Simulation summary

We ran DFT-PBEsol on the (010) surface of Ag2CuSn (P21/m) (9.1 Å film) and found that its mean distance to the nearest neighbour is 2.715 Å, its distance between the film's outermost nuclei is 7.089 Å and its shortest distance between two atoms is 2.634 Å. When SnSi2Ge3 (P3m1) is calculated with DFT-PBEsol, the density of states within about 0.4 eV of the Fermi level is 0.095 states/eV per atom. We ran DFT (LDA) on TiTa3NbC5(010) surface (Imm2) (6.7-Å-thick slab) (remark: doubtful) and found that its density of states within about 0.2 eV of the Fermi level is 0.343 states/eV per atom. We ran DFT (r2SCAN) on ordered CoGe0.5Si0.5 (P2_1) and found that its volume is 11.3 Å³/atom.